Simulation summary

| Crystal | System | Method | Remark | (+4/+2) charge transition level above the VBM of amorphous HfO2 [eV] |
|---|---|---|---|---|
| complex of one oxygen vacancy and 2 hydrogen atoms near the a-HfO2/a-SiO2 interface | 1.2 Å into the amorphous HfO2 from interface 1 | hybrid DFT (HSE06) | one site in one model; the passivant doesn't stay bonded at the defect; this method missed its lab check | 2.84 |